an isolated pair of neutral Sc and Au atoms, lowest electronic state found, spin-unrestricted by scalar-relativistic r2SCAN => number of excess majority-spin electrons at a distance of 0.7 Å 2, number of excess majority-spin electrons at a distance of 0.8 Å 2, number of excess majority-spin electrons at a distance of 0.9 Å 2, number of excess majority-spin electrons at a distance of 1 Å 2, number of excess majority-spin electrons at a distance of 1.1 Å 2, number of excess majority-spin electrons at a distance of 1.2 Å 2
pair of neutral Na and Ge atoms in vacuum, most stable electronic state found within the spin-unrestricted approach by scalar-relativistic MP2 (remark: unlike r2SCAN's) => number of excess majority-spin electrons at a distance of 1 Å 3, number of excess majority-spin electrons at a distance of 1.1 Å 3, number of excess majority-spin electrons at a distance of 1.2 Å 3
pair of neutral Ni and Ba atoms in vacuum, most stable electronic state found within the spin-unrestricted approach by scalar-relativistic CCSD(T) (remark: unlike r2SCAN's) => number of excess majority-spin electrons at a distance of 0.6 Å 2
pair of neutral Mn and Co atoms in vacuum, most stable electronic state found within the spin-unrestricted approach by scalar-relativistic r2SCAN => number of excess majority-spin electrons at a distance of 2 Å 6
an isolated pair of neutral S and Cs atoms, lowest electronic state found, spin-unrestricted by scalar-relativistic ωB97M-V (remark: unlike r2SCAN's) => number of excess majority-spin electrons at a distance of 0.25 Å 5, number of excess majority-spin electrons at a distance of 0.35 Å 1
an isolated pair of neutral Sr and Y atoms, lowest electronic state found, spin-unrestricted by scalar-relativistic Hartree-Fock (remark: unlike r2SCAN's) => number of excess majority-spin electrons at a distance of 1.1 Å 5, number of excess majority-spin electrons at a distance of 1.2 Å 3, number of excess majority-spin electrons at a distance of 2.2 Å 1, number of excess majority-spin electrons at a distance of 2.4 Å 1, number of excess majority-spin electrons at a distance of 2.6 Å 1
an isolated pair of neutral S and As atoms, lowest electronic state found, spin-unrestricted by scalar-relativistic LDA (remark: unlike r2SCAN's) => number of excess majority-spin electrons at a distance of 0.4 Å 1, number of excess majority-spin electrons at a distance of 0.6 Å 1
pair of neutral Te and Lu atoms in vacuum, most stable electronic state found within the spin-unrestricted approach by scalar-relativistic CCSD(T) (remark: unlike r2SCAN's) => number of excess majority-spin electrons at a distance of 1 Å 1, number of excess majority-spin electrons at a distance of 1.3 Å 1